Computed values

Within r2SCAN+U, RuPaNi₂O₈ (Cmmm) is found to have a net magnetic moment μ of 0.25 μ_B/atom. CuS2 (Pnnm) was studied in DFT-r2SCAN, where its mean Bader atomic volume of copper equals 11.0 Å3 and its mean Bader atomic volume of sulfur equals 19.1 Å3. ordered Zr₀.₂₅Ti₀.₇₅V₂ (Cm) was studied in DFT-r2SCAN, where its logarithmic derivative of the magnetic moment with respect to volume equals 7.72 and its bulk modulus B equals 98.9 GPa. In₂ZnPt₉ (P4/mmm) was studied in DFT-r2SCAN, where its bulk modulus B equals 225 GPa. Within DFT-r2SCAN, PbCuPr (P6₃/mmc) is found to have a minimum Cu–Pb interatomic distance of 2.67 Å and a minimum Pr–Cu interatomic distance of 3.35 Å. AgPd₃La₄ (Pmm2) was studied in DFT-r2SCAN (remark: metallic, and in good metals electrons carry most of the heat), where its carrier thermal conductivity at room temperature according to the Wiedemann–Franz law equals 20 W/(m K), its ratio of bulk modulus to shear modulus equals 4.30, its longitudinal acoustic velocity equals 3.31 km s⁻¹, its transverse sound velocity equals 1.39 km s⁻¹, its mean acoustic wave velocity equals 1.58 km s⁻¹, its ΘD equals 158 K and its amorphous limit of the lattice thermal conductivity equals 0.38 W/(m K). CaAg10Zn2 (Fmmm) was studied in DFT-r2SCAN, where its minimum Ag–Ag interatomic distance equals 2.67 Å, its minimum Ag–Zn interatomic distance equals 2.67 Å, its minimum Zn–Zn interatomic distance equals 2.67 Å and its minimum Ca–Ag interatomic distance equals 3.31 Å. In₉Ag₂Sr₃ (Immm) was studied in DFT-r2SCAN, where its Fermi-level density of states equals 0.24 per eV per atom. CrBrCl₂ (C2/m) was studied in r2SCAN+U+rVV10, where its in-plane hole mass equals 3.0 m_0, its m*_DOS,h equals 1.9 m_0, its effective density of states in the valence band at room temperature equals 6.5e+19 cm⁻³, its valence-band separation Ev1 − Ev2 within the VBM spin channel equals 0.31 eV and its depth of the opposite-spin valence-band top below the VBM equals 0.50 eV. HgAg₂Cs₂Cl₆ (R3̄m) was studied in r2SCAN+rVV10, where its theoretical E_gap equals 1.35 eV. Within DFT-r2SCAN, SnCu₅Pd₆ (Cmmm) is found to have an Im ε_inter at ħω = 3 eV of 9.9 and an Im ε_inter at ħω = 5 eV of 5.5. PuHgBaTe₃ (P2₁/m) was studied in r2SCAN+rVV10, where its volume equals 33.6 Å3/atom. Within DFT-r2SCAN, Sn₂PdMgSr (P4/nmm) is found to have a theoretical electronic band gap Eg with SOC included of 0.00 eV. MnSc₂GeSi (C2/m) was studied in DFT-r2SCAN, where its Fermi-level density of states equals 0.35 per eV per atom. Within DFT-r2SCAN, Ni₄La₁₁Ge₆ (C2/m) is found to have an abs. cross section per particle volume (small sphere in water, 400–700 nm) of 16 μm²/μm³ and an abs. cross section per particle volume (small sphere in water, 700–1350 nm) of 4.9 μm²/μm³. Within DFT-r2SCAN, PrZnSbO (P4/nmm) is found to have a minimum Pr–O interatomic distance of 2.39 Å and a minimum Zn–Sb interatomic distance of 2.71 Å. FeNa₂KO₃ (Pnma) was studied in DFT-r2SCAN, where its AFM–PM transition temperature TN equals 96 K, its TMF equals 806 K, its Curie–Weiss θ equals -799 K, its magnon bandwidth W equals 88 meV, its max. magnon speed equals 41 km s⁻¹ and its spin-wave velocity along the slowest direction equals 3.9 km s⁻¹. Cu2ZrSi (Cmcm) was studied in DFT-r2SCAN, where its bulk modulus B equals 154 GPa. krauskopfite (BaSi₂O₄(OH)₂·2H₂O) was studied in DFT-r2SCAN, where its me* along [101] equals 0.47 m_0, its electron effective mass along the b axis equals 0.47 m_0 and its electron effective mass along a direction 3° from [101̄] equals 0.49 m_0. Within DFT-r2SCAN, MnTl₃K₄O₈ (C2/m) is found to have a minimum Mn–O interatomic distance of 1.92 Å, a minimum Tl–O interatomic distance of 2.22 Å and a minimum K–O interatomic distance of 2.63 Å. Within r2SCAN+U, Fe₂Ba₂As₄O₁₁ (I4/mcm) is found to have a shear modulus of 34.7 GPa, a tensile modulus of 88.4 GPa, a ν of 0.27, a crystal density of 4.67 g/cm^3, a bulk modulus B of 58.4 GPa and a universal elastic anisotropy index of 1.3. EuRaBr₄ (C2/c) was studied in DFT-HSE06, where its theoretical E_gap equals 2.75 eV. C₁₃H₂₁NaO₄ (P1) was studied in r2SCAN+rVV10, where its shear modulus equals 5.7 GPa, its tensile modulus equals 14.6 GPa, its ν equals 0.29, its crystal density equals 1.29 g/cm^3, its bulk modulus B equals 11.1 GPa and its universal elastic anisotropy index equals 0.93. The 193Ir Mössbauer spectrum of Al₂Ir₂NiVTi₂ (P4̄m2) was studied in DFT-r2SCAN, where its average isomer shift relative to Ir metal equals 1.05 mm/s.